Calculated properties

[r2SCAN on HSE06 geometries] rutile GeO2 (space group P42/mnm), N on O's site next to N on O's site, charge +1, spin 1/2, about C1 symmetry, nucleus: Ge with 5 O at 1.86 to 1.94 Å and 1 N at 1.96 Å, 2.74 Å from the atom with the most spin (remark: this charge is never the stable one): C_Q(⁷³Ge) = 29.7 MHz, N↑ − N↓ in the atom's Voronoi cell = 0.015 electrons